YGaSnSi (P4/mmm, no. 123); HISS+SOC; theoretical band gap 0.00 eV
Ca$_{2}$NiAu$_{3}$Ga$_{4}$ (P$\bar{4}$m2, no. 115), +3.6% (100) biaxial strain, out-of-plane dimension fixed; WC; theoretical band gap 0.00 eV
CdSn$_{5}$Te$_{6}$ (C2/m, no. 12), biaxial ε$_{∥}$ = +3%, (001) plane; hybrid DFT (HSE06); theoretical band gap 0.00 eV
Tl2PbBr4 (C2/m), -3.6% uniaxial strain along [100]; WC (remark: doubtful: the cell may not be fully relaxed); theoretical band gap 2.02 eV
C$_{2}$H$_{4}$S$_{2}$ (Pna2$_{1}$, no. 33), [010]–[100] shear strain: +0.75%; HSE06+D3 (remark: doubtful: the cell may not be fully relaxed); theoretical band gap 3.14 eV
InB$_{2}$NAsP (Pm, no. 6); hybrid DFT (HSE06); theoretical band gap 0.95 eV
Lu$_{2}$Cu$_{2}$SrPbS$_{6}$ (Amm2, no. 38), in the Lu$_{2}$Cu$_{2}$SrPbSe$_{6}$ lattice; hybrid DFT (HSE06); theoretical band gap 2.53 eV
TiSiC$_{2}$ (Pmm2, no. 25), in the PbSiC$_{2}$ lattice; rev-vdW-DF2; theoretical band gap 0.00 eV
C$_{4}$H$_{5}$N$_{3}$O$_{2}$ (P1, no. 1), 6 GPa; RS-DDH; theoretical band gap 3.85 eV
BaNiO2 (P3121), spins 120° order; DFT (PBEsol); theoretical band gap 0.00 eV
ordered PbSe$_{0.5}$Te$_{0.5}$, sheet; sX-LDA; theoretical band gap 1.17 eV
Fe5Ga (C2/m), no spin; HSEsol; theoretical band gap 0.00 eV